Computed values

* adsorbate-free Cu(111), C atom (bonded to 2 H and 2 C; one of 2 alike) of intact adsorbed (di-sec-butylamino)silane, areal coverage of 1.14 per square nanometer: RPBE ΔSCF on r2SCAN+rVV10 geometries (remark: not checked against measurements) core-level C 1s binding-energy shift (relative to C bonded to 2 H and 2 C in gaseous SiH3(NsBu2), after adding the adsorbate-free surface's work function) -0.97 eV